DFT results

pyrrole adsorbed on Co(0001), with a full layer of H in fcc hollows, coverage 1.19 per nm², intact; r²SCAN+rVV10; closest nonbonded contact between adsorbate N and surface Co: 3.54 Å
reactant complex of the gas-phase protolysis IrCp(CO)2 + HCOOH → Ir(HCOO)(CO)2 + CpH, singlet; PW6B95-D3(BJ)//ωB97X-D3(BJ) (remark: not checked against measurements); enthalpy at 298 K with respect to the infinitely separated reactants: -30.3 kJ/mol
free pair of neutral vanadium and zirconium atoms, lowest electronic state found, positive if the Zr end is positive; scalar-relativistic r²SCAN; dipole moment at R = 0.25 Å: 2.46 D; dipole moment at R = 0.3 Å: 2.39 D; dipole moment at R = 0.35 Å: 1.75 D; dipole moment at R = 0.4 Å: 0.84 D; dipole moment at R = 0.45 Å: 1.39 D; dipole moment at R = 0.5 Å: -1.92 D
the gas-phase reaction SiH3N(C(CH3)(NCH(CH3)2))(CH(CH3)2) → SiH3N(C(CH3)(NCH(CH3)2))(CHCH3) + CH3; ωB97M-V//PBE0-D3(BJ) (remark: not checked against measurements); heat of reaction, ΔH, at 298 K: 318.1 kJ/mol
amorphous In-Zn oxide (In:Zn = 1:1), O atom (bonded to 3 In and 1 Zn; 2.85 Å from the defect) at an O vacancy (charge 0; the missing O was bonded to 1 In and 3 Zn; nearest metals In at 1.5 Å, Zn at 1.7 Å, Zn at 2.4 Å, Zn at 2.4 Å and In at 3.4 Å); HSE06 on r²SCAN geometries (remark: such values missed their lab check; a learned potential made the glass); nuclear quadrupole coupling constant C_Q of ¹⁷O: 2.01 MHz
Mo2N (I41/amd), Co on N's site; optB86b-vdW on r²SCAN geometries (remark: not checked against measurements; the host's order may not be its lowest; the perfect host can distort, which makes this less sure); solution energy of Co relative to bulk Co and N₂: 4.05 eV
Cu₂O(100) slab with 5.6 bridge-bonded OH per nm² (native Cu oxide model), reaction C5H7O2* + H* → Hacac at a full inhibitor layer of acetylacetone (enol) (bound by Hacac + OH* → C5H7O2* + H2O; 2.8 per nm²), 1.43 nm² cell; transition-state theory on HSE06-D3(BJ)//r²SCAN+rVV10 (remark: r2SCAN+rVV10 missed its lab check on layers' densities and losses; the saddle may be that of another motion); kB T² d ln k_fwd/dT at 250 °C: 2.36 eV; log10 of the first-order rate constant of the forward reaction in s⁻¹ at 250 °C: -9.6; decadic logarithm of the reverse reaction rate constant, k in s⁻¹, at 250 °C: 11.7
α-quartz SiO2(0001) with 9.7 geminal silanols per nm², etch step (*O)2SiF(OH) + HF(g) → (*O)2SiF2 + H2O(g) (HF replacing OH), 1.44 nm² cell; rev-vdW-DF2//r²SCAN+rVV10 (remark: not checked against measurements); E_ads of the reactant (negative if bound): -0.53 eV; net energy change from isolated reactants to isolated products: 0.13 eV; reaction energy from separated reactants to adsorbed products: -0.12 eV; desorption energy of the gas-phase product: 0.25 eV
Y3Cu4Ge4 (Immm), r2SCAN structure, axes a < b < c; r²SCAN + Boltzmann transport with a constant mean free path (remark: this method missed its lab check; so anisotropic that a polycrystal's value can lie far from the mean); ordinary RH at 295 K (H ∥ a, low-field limit, negative if electron-like): 5.64 ×10⁻¹⁰ m³/C; ordinary RH (B ∥ b, B → 0, 295 K): 7.95 ×10⁻¹⁰ m³/C; low-field ordinary RH (295 K, H ∥ c): 12.2 ×10⁻¹⁰ m³/C; direction-averaged ordinary low-field Hall coefficient RH at 295 K (negative for electrons): 8.59 ×10⁻¹⁰ m³/C
alpha-Al₂O₃, N in an interstitial position, charge +2, spin 1/2, about C1 symmetry, nucleus: Al with 6 O at 1.81 to 2.03 Å, 2.55 Å from the atom with the most spin; r²SCAN on HSE06 geometries (remark: a lower, rearranged state exists); aluminum-27 nuclear quadrupole coupling eQV_zz/h: 3.95 MHz; Voronoi atomic spin population ρ: 0.007 electrons
clean monoclinic HfO₂(001) slab, C atom (bonded to 3 H and C) of intact adsorbed EtOH, coverage 0.95 per nm²; PBEsol ΔSCF on r²SCAN+rVV10 geometries (remark: not checked against measurements; the surface is metastable, as it has a lower form; at best metastable, as a reacted form is lower); core-level C 1s binding-energy shift (relative to C bonded to 3 H and C in gaseous EtOH): 0.17 eV
short-circuited Ag/PbTiO₃/Ag heterostructure (tetragonal P4mm film, all layers (001)-oriented), 17 cation planes thick, ending in TiO2, fcc Ag strained to fit the film, abrupt single-domain model, planes counted from the interface that the polarization points away from; r²SCAN+rVV10 (remark: not checked against measurements; the electrode is strained by up to 5.0%); LDOS at EF (cation plane 7): 0.00015 per eV per cation; LDOS at EF (cation plane 8): 0.00012 per eV per cation; LDOS at EF (cation plane 9): 0.0065 per eV per cation; LDOS at EF (cation plane 10): 0.0010 per eV per cation; LDOS at EF (cation plane 11): 0.13 per eV per cation; LDOS at EF (cation plane 12): 0.0037 per eV per cation
amorphous Ga-Zn-O with Ga:Zn = 1:1, O atom (bonded to 2 Ga and 2 Zn at 1.85 to 2.09 Å), defect-free, quenched sample 1; r²SCAN with semicore states (remark: such values missed their lab check; a learned potential made the glass); nuclear quadrupole coupling constant C_Q of ¹⁷O: 3.20 MHz
β-Si₃N₄, Au incorporated on the Si sublattice, charge -2, spin 1/2, about C1 symmetry, nucleus: N with 3 Si at 1.72 to 1.75 Å, 4.65 Å from the atom with the most spin; HSE06; PAW-sphere p spin population of the atom: 0.014 electrons
3C polytype of SiC (F-43m) with nitrogen substituting for 6.25% of the carbon at a dopant density of 3.0×10²¹ cm⁻³, periodic array of neutral dopants, at the undoped r2SCAN lattice, no spin-orbit coupling; r2SCAN (remark: the same calculation in HSE06 missed its lab check); theoretical Eg(doped) − Eg(undoped), taken between host-like band edges: 0.034 eV
cleavage of the Ge–H bond in GeH₃-H by aqueous HF, 3 further explicit waters, etchant at 1 mol/L, direct path with no adduct; LC-ωPBE-D3(BJ)/SMD//B3LYP-D4 (remark: this method missed its lab check; ωB97M-V's barriers for Ge and SiGe are far above those from measured etch rates); largest free energy barrier at 25 °C measured from the reactants or any preceding minimum: 144.8 kJ/mol; log10 k (Eyring, per bond, k in s⁻¹, 25 °C, 1 M etchant): -12.6
rutile TiO2 with 4 Al for Ti and 4 Ta for Ti in 8 formula units, lowest arrangement found, stress-free, space group P-421m, the ideal rutile cell's axes a ≤ b, single domain at 0 K and fixed strain; PBEsol (remark: the same calculation in r2SCAN+rVV10 missed its lab check; undoped rutile TiO2 comes out much too soft); Tr(ε_static)/3: 28.0; static dielectric constant along a: 32.7; static relative permittivity along the b axis: 32.7; static permittivity εc: 18.7
gas-phase reaction LaCl3(NMe3) → LaCl3 + NMe3; ωB97M-V//PBE0-D3(BJ) in PySCF (remark: not checked against measurements); bond strength as the dissociation enthalpy at T = 298 K: 145.1 kJ/mol
PdBaSb₂ (Cmcm), r2SCAN structure, axes a < c < b; PBEsol + Boltzmann transport with a constant mean free path (remark: the same calculation in r2SCAN missed its lab check; without dispersion, so weakly bound layers or chains may lie too far apart; so anisotropic that a polycrystal's value can lie far from the mean); ordinary RH at 295 K (H ∥ a, low-field limit, negative if electron-like): -6.60 ×10⁻¹⁰ m³/C; ordinary RH (B ∥ b, B → 0, 295 K): 3.25 ×10⁻¹⁰ m³/C; low-field ordinary RH (295 K, H ∥ c): 21.1 ×10⁻¹⁰ m³/C; direction-averaged ordinary low-field Hall coefficient RH at 295 K (negative for electrons): 5.92 ×10⁻¹⁰ m³/C
CH₃CH* → CH₃C* + H* on the Si-terminated NiSi₂(111) surface; optB88-vdW//rev-vdW-DF2 (remark: the same calculation in rev-vdW-DF2 missed its lab check); ETS − EIS, with the adsorbed reactant as initial state: 1.56 eV
reaction Ta((CH3)3CNH)(NH3)* → Ta((CH3)3CNH2)(NH2)* on N-terminated ε-TaN(10-11); rev-vdW-DF2; nitrogen-hydrogen distance in the activated complex (bond being broken): 1.27 Å; N-H bond length in the transition state (forming bond): 1.40 Å; modulus of the imaginary harmonic frequency of the transition structure on a rigid slab: 1143 1/cm; net Bader charge of the adsorbate at the transition state: 0.83 e; ZPVE correction to the forward barrier height: -0.11 eV
aqueous conversion of [Ta(NO3)(OH)4(H2O)] (distorted octahedral, singlet, ligand bound by 1 O) to [Ta(NO3)(OH)4(H2O)] (pentagonal bipyramidal, singlet, ligand bound by 2 O), ligand, in any protonation state: nitrate; ωB97M-V/SMD//B3LYP-D4 with no outer waters (remark: not checked against measurements); standard Gibbs energy change (ΔG°, 25 °C): -2.2 kJ/mol
extra ruthenium atom in amorphous SiO₂ with an OH content of one group per six Si atoms, charge +1, mean over cells; HSE06 on r²SCAN geometries (remark: not checked against measurements; the glass is a bond-switching model; an electronic state is unsure); overall barrier to travel 10 Å from the most stable position: 1.31 eV
H at an interstitial site in low-density amorphous InGaZnO₄, ρ = 5.24 g cm⁻³, mean over 4 sites with 2 In around the hydroxyl's O, Fermi level at the conduction band minimum, against ½H2; HSE06 (remark: a learned potential made the glass; not checked against measurements); E^f (q = +1): -0.59 eV
Si(111):Cl with one Cl per top Si, etch step (*Si)3SiCl + H2O(g) + H2O(g) → (*Si)3Si(OH) + HCl(g) + H2O(g) (H2O replacing Cl, with a second H2O as the proton's relay), 1.15 nm² cell; transition-state theory on rev-vdW-DF2//r²SCAN+rVV10 (remark: r2SCAN+rVV10 missed its lab check on barriers); log10 k (k in s⁻¹) at 25 °C, starting from the adsorbed state: -4.6; log10 k (k in s⁻¹) at 250 °C, starting from the adsorbed state: 1.6; log10 k (k in s⁻¹) at 600 °C, starting from the adsorbed state: 4.9
adsorbate-free Al(111), Cl atom (in ClH2Si; bonded to Si, and to Al of the surface) of reacted SiH2Cl2 (split into ClH2Si (on Al) and Cl (on Al)), coverage 0.91 per nm²; r²SCAN on r²SCAN+rVV10 geometries (remark: other products may be lower); Q_Bader of Cl (ground state): -0.82 e; Bader charge of Cl with the core hole (hole charge included): -0.14 e; adsorbate's uptake of Bader electrons in response to core ionisation (overstates the charge transfer): 0.44
scission of SiCl₂N(CH₃)₂* into SiClN(CH₃)₂* and Cl* on Si-terminated MnP-type RhSi(011) (cell axes ordered b < a < c); harmonic transition-state theory on r²SCAN+rVV10//rev-vdW-DF2 (remark: the same calculation in rev-vdW-DF2 missed its lab check on barriers); log10 of the forward rate constant in s⁻¹ at 200 °C: 9.6; log10 of the forward rate constant in s⁻¹ at 300 °C: 10.2; log10 of the forward rate constant in s⁻¹ at 400 °C: 10.6; log10 of the reverse rate constant in s⁻¹ at 300 °C, per site at unit coverages: 6.4
bare TiC(100) slab, reaction HfCl4 → HfCl3* + Cl*, 1.21 nm² cell, gas at 10 Pa; transition-state theory on rev-vdW-DF2//r²SCAN+rVV10 (remark: this method missed its lab check on sticking probabilities); Arrhenius activation energy of the reaction from the adsorbed state at 250 °C: 1.62 eV; log10[k(250 °C)/s⁻¹] for the adsorbed precursor state reacting: -1.9; decadic logarithm of the reverse reaction rate constant, k in s⁻¹, at 250 °C: 11.2; log10 of the one-way (forward) rate per site in s⁻¹ at 250 °C, with no reverse reaction: -1.9
gaseous (SiCl3)2O⁻, doublet, anion of: hexachlorodisiloxane; ωB97X-D3(BJ); ZPVE: 0.415 eV
the gas-phase silylation InCp + SiH4 → In(SiH3) + CpH; ωB97X-D3(BJ); r_In–Si (new bond in product 1): 2.68 Å; MBO of the newly formed In–Si bond in product 1: 0.84; Hirshfeld charge q(In) in the first product: 0.24 e; length of the new hydrogen–carbon bond in the second reaction product: 1.11 Å; H–C Mayer bond order in the second product (new bond): 0.92
free-standing (001) slab of polar orthorhombic (Pca21) Hf₀.₅Zr₀.₅O₂ with 3 cation layers, polar axis c, Hf and Zr in alternate planes, with 1 × (OH⁻ added on the positive face and H⁺ added on the negative face) per 26 Å² cell; LDA on r²SCAN+rVV10 geometries (remark: not checked against measurements; sensitive to the arrangement of H); vacuum level difference between the polar faces (positive minus negative): -0.22 eV
α-In₂Se₃-type Ga₂Se₃ bilayer with AbBcA BaCcB stacking and the fourfold-coordinated cations of both layers away from the interface, sites lettered from the bottom, anions in capitals; optB86b-vdW (remark: not checked against measurements); out-of-plane potential difference (top minus bottom, in vacuum): 52.0 mV; interlayer C-mode frequency (rigid-layer approximation): 13.2 1/cm; interlayer breathing frequency ωLB in the rigid-layer model: 22.8 1/cm; electrostatic potential offset Δφ of the upper layer relative to the lower (averaged over atomic positions): 49.5 mV